Within RPBE on r²SCAN+rVV10 geometries, single-atom Y on a suspended graphene monolayer with a 21.8° misorientation tilt grain boundary built from pentagons and heptagons (remark: not checked against measurements) is found to have a barrier to cross the sheet from its landing position of 6.09 eV.
Cr single atom on freestanding 1H-MoS₂ (monolayer) with a 21.8° tilt grain boundary of 5-7 dislocation cores and S-S bonds was studied in HSE06+rVV10 on r²SCAN+rVV10 geometries (remark: not checked against measurements; a trap on the path costs more to leave; assumes that the spin changes freely; leaving the opening costs more), where its barrier to cross the sheet from its landing position equals 0.22 eV.
single-atom Cu on a suspended graphene monolayer with a 21.8° misorientation tilt grain boundary built from pentagons and heptagons was studied in RPBE on r²SCAN+rVV10 geometries (remark: not checked against measurements), where its barrier to cross the sheet from its landing position equals 5.16 eV.
Li (single atom) / free-standing pristine 1L GaSe was studied in HSE06+rVV10 on r²SCAN+rVV10 geometries (remark: not checked against measurements), where its barrier to cross the sheet from its landing position equals 0.91 eV.
single Na atom on freestanding 1H-WSe₂ monolayer with an Se divacancy formed by removing the top and bottom Se atoms of one column was studied in r²SCAN+rVV10 (remark: not checked against measurements), where its barrier to cross the sheet from its landing position equals 5.03 eV.
Within r²SCAN+rVV10 on rev-vdW-DF2 geometries, single Li atom on freestanding 1H-TaS₂ monolayer with an S divacancy formed by removing the top and bottom S atoms of one column (remark: not checked against measurements; assumes that the spin changes freely; noisy, as this method makes the sheet falsely magnetic) is found to have a barrier to cross the sheet from its landing position of 2.95 eV.
single Bi atom on freestanding 1H-WSe₂ monolayer with an Se divacancy formed by removing the top and bottom Se atoms of one column was studied in RPBE on r²SCAN+rVV10 geometries (remark: not checked against measurements), where its barrier to cross the sheet from its landing position equals 3.18 eV.
one Pt atom on defect-free freestanding single-layer 1T-SnS₂ was studied in RPBE on r²SCAN+rVV10 geometries (remark: not checked against measurements), where its barrier to cross the sheet from its landing position equals 2.20 eV.
Within rev-vdW-DF2 on r²SCAN+rVV10 geometries, an isolated Fe atom on unsupported graphene with a divacancy whose rim has 4 C sites occupied by O (remark: not checked against measurements; a lower path may be missing; a trap on the path costs more to leave; assumes that the spin changes freely) is found to have a barrier to cross the sheet from its landing position of 0.73 eV.
single Sb atom on unsupported graphene with a six-carbon pore, one hexagon in size, whose 6 pore-edge atoms are substituted by O was studied in RPBE on r²SCAN+rVV10 geometries (remark: not checked against measurements; assumes that the spin changes freely), where its barrier to cross the sheet from its landing position equals 1.35 eV.
Within rev-vdW-DF2 on r²SCAN+rVV10 geometries, one oxygen atom on suspended defect-free graphene (remark: r2SCAN+rVV10 missed the one such barrier measured; bonds of the sheet break open; the atom probably desorbs more easily than it passes; partly strain, at r2SCAN+rVV10's lattice constant) is found to have an Ea for sheet penetration from the landing site of 5.11 eV.
an isolated Sr adatom on free-standing graphene containing a Stone-Wales defect was studied in r²SCAN+rVV10 (remark: not checked against measurements), where its barrier to cross the sheet from its landing position equals 10.43 eV.
one Ni atom adsorbed on a freestanding 1H-MoS₂ monolayer bearing one upper-surface V_S, at 6% biaxial tension was studied in rev-vdW-DF2 on r²SCAN+rVV10 geometries (remark: not checked against measurements; assumes that the spin changes freely), where its through-layer migration barrier for an atom landing on the upper face, relative to its landing site equals 1.24 eV and its through-layer migration barrier for an atom landing on the lower face, relative to its landing site equals 0.42 eV.
one Al atom adsorbed on a freestanding 1H-MoS₂ monolayer bearing one upper-surface V_S, at 2% biaxial tension was studied in RPBE on r²SCAN+rVV10 geometries (remark: not checked against measurements; assumes that the spin changes freely), where its through-layer migration barrier for an atom landing on the upper face, relative to its landing site equals 3.23 eV and its through-layer migration barrier for an atom landing on the lower face, relative to its landing site equals 2.84 eV.
one Hf atom on free-standing pristine monolayer 1H-MoTe2 was studied in HSE06+rVV10 on r²SCAN+rVV10 geometries (remark: not checked against measurements; the top is a crossing of two electronic states; a trap on the path costs more to leave; assumes that the spin changes freely), where its barrier to cross the sheet from its landing position equals 0.37 eV.
Within rev-vdW-DF2 on r²SCAN+rVV10 geometries, lone V atom on a substrate-free pristine 1H-WS₂ single layer (remark: not checked against measurements; assumes that the spin changes freely) is found to have a barrier to cross the sheet from its landing position of 2.79 eV.